Calculated properties

| compound | space group | functional | remark | result | measured |
|---|---|---|---|---|---|
| Al3GaP4 | Pm | PET-MAD-S 1.6 (machine-learned potential) | - | modulus of rigidity (Hill average) 48.43 GPa; E_Hill 121.2 GPa; Poisson's ratio (Hill) 0.251; empirical Vickers hardness estimate 7.314 GPa; longitudinal sound velocity vl (polycrystalline) 7.246 km s⁻¹; transverse acoustic velocity vT in polycrystalline form 4.176 km s⁻¹ | - |
| Cs2RbTaO8 | I-42m | MACE-MPA-0 (machine-learned potential) | - | modulus of rigidity (Hill average) 14.30 GPa; E_Hill 37.57 GPa; c11 60.53 GPa; c12 17.41 GPa; c13 22.90 GPa; c33 54.42 GPa | - |
| Hf₂TaW₂C₅ | C2/m | PET-OMat-S (machine-learned potential) | - | modulus of rigidity (Hill average) 173.6 GPa; E_Hill 432.1 GPa; max. Γ phonon freq. (computed cell) 692.2 cm^-1; Poisson's ratio (Hill) 0.245; longitudinal sound velocity vl (polycrystalline) 6.042 km s⁻¹; transverse acoustic velocity vT in polycrystalline form 3.514 km s⁻¹ | - |
| Hf₆Al₂CN | C2/m | PET-OMAD-S (machine-learned potential) | - | modulus of rigidity (Hill average) 80.85 GPa; E_Hill 201.9 GPa; max. Γ phonon freq. (computed cell) 589.8 cm^-1; Hf₃AlN–Hf₃AlC mixing energy (Cmcm endmembers as reference) -1.191 meV atom⁻¹; Poisson's ratio (Hill) 0.249; longitudinal sound velocity vl (polycrystalline) 4.596 km s⁻¹ | - |
| InGaSSe | Cm | PET-OMAD-S+D3(BJ) (machine-learned potential) | - | modulus of rigidity (Hill average) 21.16 GPa; E_Hill 53.61 GPa | - |
| FeNi₂ | I4/mmm | MACE-MPA-0 (machine-learned potential) | - | modulus of rigidity (Hill average) 81.56 GPa; E_Hill 213.6 GPa; c11 315.4 GPa; c12 82.96 GPa; c13 153.1 GPa; c33 278.2 GPa | - |
| Na3S2O | P3 | MACE-MPA-0+D3(BJ) (machine-learned potential) | doubtful: the cell is unstable against strain in DFT | modulus of rigidity (Hill average) 16.54 GPa; E_Hill 43.61 GPa; Poisson's ratio (Hill) 0.318; longitudinal sound velocity vl (polycrystalline) 5.280 km s⁻¹; transverse acoustic velocity vT in polycrystalline form 2.726 km s⁻¹; elastic Debye temperature θD 343.3 K | - |
| Cs₄Ag₃AuO₄ | Fmm2 | DFT (PBEsol) | - | modulus of rigidity (Hill average) 9.23 GPa; E_Hill 24.65 GPa; max. Γ phonon freq. (computed cell) 530.4 cm^-1; CsAuO–CsAgO mixing energy (I4/mmm endmembers as reference) -3.621 meV atom⁻¹; Poisson's ratio (Hill) 0.335; longitudinal sound velocity vl (polycrystalline) 2.513 km s⁻¹ | - |
| SnSi₂CGe₂ | Imm2 | PET-MAD-S 1.6 (machine-learned potential) | - | modulus of rigidity (Hill average) 61.09 GPa; E_Hill 150.1 GPa; Poisson's ratio (Hill) 0.229; empirical Vickers hardness estimate 9.225 GPa; longitudinal sound velocity vl (polycrystalline) 5.992 km s⁻¹; transverse acoustic velocity vT in polycrystalline form 3.555 km s⁻¹ | - |
| L10 CuNi | P4/mmm | MACE-MPA-0 (machine-learned potential) | - | modulus of rigidity (Hill average) 63.65 GPa; E_Hill 167.6 GPa; ΔE_mix vs. Fm3̄m Cu and Fm3̄m Ni 45.46 meV atom⁻¹; Poisson's ratio (Hill) 0.316; longitudinal sound velocity vl (polycrystalline) 5.175 km s⁻¹; transverse acoustic velocity vT in polycrystalline form 2.682 km s⁻¹ | Cu0.5Ni0.5 (alloy, Fm-3m): Young's modulus 200 GPa (film, homogeneous annealed foil, (111) texture, in-plane, microtensile test) |
| Fe₂Ni₂B₃ | C2/c | PET-OMat-S (machine-learned potential) | - | modulus of rigidity (Hill average) 87.81 GPa; E_Hill 234.3 GPa; Poisson's ratio (Hill) 0.334 | - |
| Cd6SeSTe4 | P3 | PET-OMat-S+D3(BJ) (machine-learned potential) | - | modulus of rigidity (Hill average) 12.51 GPa; E_Hill 34.28 GPa; max. Γ phonon freq. (computed cell) 259.4 cm^-1; Cd₃SeTe₂–Cd₃STe₂ mixing energy (P31m endmembers as reference) -0.654 meV atom⁻¹; Poisson's ratio (Hill) 0.370; longitudinal sound velocity vl (polycrystalline) 3.285 km s⁻¹ | - |
| Li₂Ga₂TaVS₈ | C2/m | MACE-MPA-0 (machine-learned potential) | - | modulus of rigidity (Hill average) 18.55 GPa; E_Hill 50.23 GPa; max. Γ phonon freq. (computed cell) 388.8 cm^-1 | - |
| Zn₂Al₃ | C2/m | SevenNet-0 (machine-learned potential) | - | modulus of rigidity (Hill average) 8.58 GPa; E_Hill 24.58 GPa | - |
| Zn₃CdS₂Se₂ | Fmm2 | PET-OMat-S (machine-learned potential) | - | modulus of rigidity (Hill average) 26.19 GPa; E_Hill 68.33 GPa; max. Γ phonon freq. (computed cell) 291.2 cm^-1; Cd₂SSe–Zn₂SSe mixing energy (P4̄m2 endmembers as reference) 8.399 meV atom⁻¹ | - |
| Al₄SbAs₃ | P4̄3m | DFT (LDA) | - | modulus of rigidity (Hill average) 39.56 GPa; E_Hill 99.60 GPa; c11 105.2 GPa; c12 50.64 GPa; c44 50.74 GPa; Poisson's ratio (Hill) 0.259 | - |